MACE-MPA-0 (machine-learned potential) run on PbFCl-type CaFBr, neutral O interstitial (O_i), 24-atom cell, μi = μi(pure element) (remark: doubtful: it relaxed to a cell whose proportions differ from the given one's by over 8%) finished: energy of formation = 0.1 eV